| Crystal | Symmetry | System | Functional | Remark | Result |
|---|---|---|---|---|---|
| CrRu₃ | Pmmn | - | mBEEF | - | density of states N(E) averaged over approximately E_F ± 0.2 eV 0.973 states/eV per atom |
| PbTe₂ (001) | Pnnm | 7.1 Å thick layer | DFT (r2SCAN) | - | work function 4.47 eV |
| Y₂C (diyttrium carbide) | Fd3̄m | (001) surface, 5.1 Å thick layer | DFT (r2SCAN) | - | surface energy σ 0.92 J m-2 |
| Ni₂Si (dinickel silicide) | - | slab model of the (100) surface, roughly 8 Å in thickness, outermost Ni sites occupied by Pt | DFT (PBEsol) | - | density of states N(E) averaged over approximately E_F ± 0.2 eV 0.397 states/eV per atom |
| AlN (aluminum nitride) | Fm3̄m | substitutional antimony impurity at the aluminum site (Sb_Al), sublattice concentration 1/27 | SCAN | doubtful: it includes the strain energy of another functional's geometry | energy of substitution 10.09 eV |
| Ag₆Cu (112̄0) | R3̄ | 7.5 Å thick layer | DFT (r2SCAN) | - | mean nearest-neighbor separation 2.734 Å; slab thickness d between the centres of the outermost atoms 6.672 Å; minimum nearest-neighbour distance 2.705 Å |
| Al₆PAs₅ | C2 | - | MACE-MPA-0 (machine-learned potential) | without LO-TO splitting | ω_max(Γ) 382 cm-1 |
| WCo | P1̄ | - | r²SCAN+rVV10 | - | density of states N(E) averaged over approximately E_F ± 0.4 eV 0.837 states/eV per atom |
| TiV2 | I4/mmm | (110) surface, 4.3 Å film | DFT (PBEsol) | - | work function 4.50 eV |
| Ir₃Rh | - | slab model of the (0001) surface, with a thickness of about 11 Å | hybrid DFT (HSE06) | - | density of states N(E) averaged over approximately E_F ± 0.2 eV 0.805 states/eV per atom |
| Ti2VSi3 | Amm2 | (010) surface, 5.6 Å film | BLYP | - | work function 4.15 eV |
| Zr₂NiP₂ (112̄0) | P6₃/mmc | 7.5 Å thick layer | DFT (r2SCAN) | - | work function 3.90 eV |
| Pt₄Cu₅ (001) | I4/mmm | 5.7 Å thick layer | DFT (PBEsol) | - | surface energy σ 2.15 J m-2 |
| Ca₃PdIn₃Sn₂ (101̄0) | P6̄2m | 19.6 Å thick layer | DFT (PBEsol) | - | work function 3.48 eV |
| Sc3Ga | Pm-3m | (311) surface, 7.8 Å film | DFT (r2SCAN) | - | density of states N(E) averaged over approximately E_F ± 0.2 eV 1.394 states/eV per atom |
| CuF₃ (copper(III) fluoride) | C2/m | - | HSE06+D3 | - | theoretical energy gap 3.40 eV |
| NbIr₂ (001) | I4₁/amd | 6.0 Å thick layer | DFT (PBEsol) | - | work function 4.97 eV |
| Ti₂Se₃ (010) | P2₁/m | 3.5 Å thick layer | PET-OMat-S (machine-learned potential) | - | surface energy σ 0.37 J m-2 |
| Rb₂MgClBr₃ (100) | Immm | 10.0 Å thick layer | HSE12+SOC | - | CBM depth below vacuum 1.60 eV |
| HfSnS₂Te₂ | P3m1 | - | r²SCAN+D3(BJ) | - | density of states N(E) averaged over approximately E_F ± 0.4 eV 0.251 states/eV per atom |
| Fe₃Al₂ (010) | Fdd2 | 12.3 Å thick layer | DFT (r2SCAN) | doubtful: the cells may differ in a second way, such as a distortion that only some of them made, so their differences needn't come from the stated change | work function 4.36 eV |
| Bi₂Te₂Se (010) | P2₁/m | 8.7 Å thick layer | HSE12s | doubtful: the cells may differ in a second way, such as a distortion that only some of them made, so their differences needn't come from the stated change | CBM depth below vacuum 4.70 eV |
| CaMgP₂Se₆ | R3 | atomically thin sheet, 2-layer stack | vdW-DF-cx | - | CBM depth below vacuum 3.82 eV |
| Cd₄ZnTe₅ (100) | I4̄ | 5.1 Å thick layer | r²SCAN+D4 | - | IP 5.55 eV |